Within DFT-PBEsol, CoPd (R-3m, No. 166) (remark: not the ground state) is found to have a unit-cell parameter a of 2.644 Å, a c-axis lattice parameter of 12.62 Å, a mass density of 10.78 g/cm³, a mean distance to the closest neighbouring atom of 2.600 Å, a shortest Co–X distance (X in the first shell) of 2.600 Å and a maximum first-shell bond length around cobalt of 2.644 Å.
Within DFT-PBEsol, Ga4Pt4YLa (P4mm, No. 99) (-1% (001) biaxial strain) is found to have a unit-cell parameter a of 4.114 Å, a c-axis lattice parameter of 10.83 Å, a mass density of 11.66 g/cm³, a mean distance to the closest neighbouring atom of 2.623 Å, a shortest Ga–X distance (X in the first shell) of 2.425 Å and a maximum first-shell bond length around gallium of 2.561 Å.
NiCoRuSi6 (P3m1, No. 156) (+1.5% (0001) biaxial strain) was studied in DFT-PBE, where its unit-cell parameter a equals 3.896 Å, its c-axis lattice parameter equals 9.576 Å, its mass density equals 5.108 g/cm³, its mean distance to the closest neighbouring atom equals 2.347 Å, its shortest Ru–X distance (X in the first shell) equals 2.412 Å and its maximum first-shell bond length around ruthenium equals 2.508 Å.
Y2HfGeO7 (Cm) (at 10 GPa) was studied in DFT (r2SCAN), where its unit-cell parameter a equals 25.35 Å, its lattice constant b equals 3.530 Å, its c-axis lattice parameter equals 5.701 Å, its mass density equals 7.062 g/cm³, its mean distance to the closest neighbouring atom equals 1.952 Å and its shortest Ge–X distance (X in the first shell) equals 1.711 Å.
Within DFT-PBE, LaPb2NbO6 (Amm2) (+1.5% biaxial strain in the (001) plane) is found to have a unit-cell parameter a of 8.166 Å, a lattice constant b of 6.674 Å, a c-axis lattice parameter of 6.917 Å, a mass density of 6.540 g/cm³, a mean distance to the closest neighbouring atom of 2.090 Å and a shortest O–X distance (X in the first shell) of 1.821 Å.
tetragonal tungsten disilicide (-0.8% (001) biaxial strain) was studied in DFT-PBE, where its unit-cell parameter a equals 3.203 Å, its c-axis lattice parameter equals 7.892 Å, its mass density equals 9.842 g/cm³, its mean distance to the closest neighbouring atom equals 2.616 Å, its shortest Si–X distance (X in the first shell) equals 2.616 Å and its maximum first-shell bond length around silicon equals 2.638 Å. As measured, unstrained WSi2 (C11b, I4/mmm) has a density of 9870 kg/m³. As measured, unstrained WSi2 (tetragonal, I4/mmm) has a = 3.21, c = 7.88 Å.
WTiO4 (Cmmm) (-1.5% biaxial strain in the (100) plane) was studied in DFT-PBE, where its unit-cell parameter a equals 6.722 Å, its lattice constant b equals 6.822 Å, its c-axis lattice parameter equals 2.832 Å, its mass density equals 7.562 g/cm³, its mean distance to the closest neighbouring atom equals 1.974 Å and its shortest O–X distance (X in the first shell) equals 1.972 Å.
PdPtCo2 (Pmmm, No. 47) was studied in DFT-PBEsol, where its unit-cell parameter a equals 2.639 Å, its lattice constant b equals 3.671 Å, its c-axis lattice parameter equals 5.282 Å, its mass density equals 13.61 g/cm³ and its mean distance to the closest neighbouring atom equals 2.615 Å.